First-principles data

In2Ga3Sb5 (F222)
functional: AM05
N(E) within ~0.4 eV of EF: 0.409 states/eV per atom

CsIn5S8 (C2/m), chlorine-on-sulfur substitution (ClS) (site 3 of 4), 12.5% Cl-doped
functional: PBEsol
calculated largest spacing between adjacent energy levels near the Fermi level: 1.127 eV
calculated occupied-unoccupied gap: 0.000 eV

(010) Sr2AlGeAs surface (P21/m), film 12.8 angstroms in thickness
functional: PBEsol
surface energy: 0.8 J/m²

Cu3AsS4 (P-43m), lithium-on-arsenic substitution (LiAs), 1 in every 8 substituted
functional: r2SCAN
unit-cell edge length a: 5.259 Å
mean dopant–neighbour distance over the 4 closest atoms: 2.397 Å
relative variation of the volume per atom: -0.153 %

Ti2MoAu (P4/mmm), neutral molybdenum-on-titanium antisite defect (MoTi), 32-atom supercell, elemental reference states
functional: r2SCAN
energy of formation: 1.0 eV

MgY2HfO6 (P21/c)
functional: HSE06
calculated bandgap energy: 6.5 eV

CdMn2Br6, neutral vacancy on the bromine sublattice (VBr) in a sheet, 36-atom supercell
functional: r2SCAN
ionization energy: 3.7 eV

(10-11) Nb6Ni7 surface (R-3m), film 12.4 angstroms in thickness
functional: PBEsol
N(E) within ~0.2 eV of EF: 1.124 states/eV per atom

MgHf2Ni2, (100) film, about 7 Å thick (on the ordered crystal's own axes), with Sc for the outermost Hf
functional: r2SCAN
vacuum work function: 3.5 eV

(111) Cu3Si surface (Pm-3m), film 10.4 angstroms in thickness
functional: r2SCAN+rVV10
vacuum work function: 4.9 eV

Mg2Hf2SbAs (Cmcm)
functional: MS-PBEl
cell volume per atom: 22 Å3/atom

Cs2NbSeCl5 (I4mm)
functional: GAM
heat of formation: -1.5 eV/atom

(001) Co2PtNi2 surface (C2/m), film 12.1 angstroms in thickness
functional: HSE06
remark: doubtful: the run may have ended in a false, metastable or unconverged electronic or spin state
N(E) within ~0.2 eV of EF: 0.255 states/eV per atom
spin polarisation near the Fermi level: -18.48 %
largest atomic spin magnetic moment: 2.240 μB

MgZrIrAl (F-43m), (110) surface, 6.8 Å film
functional: HSEsol
remark: doubtful: it includes the strain energy of another functional's geometry
surface energy: 1.9 J/m²

(100) Ba2Sc2Sb2P surface (I4/mmm), film 12.3 angstroms in thickness
functional: r2SCAN+SOC
remark: doubtful: it includes the strain energy of another functional's geometry
surface energy: 0.7 J/m²

RuRh2Ga3 (P-3m1), (10-10) surface, 3.7 Å film
functional: r2SCAN
vacuum work function: 4.8 eV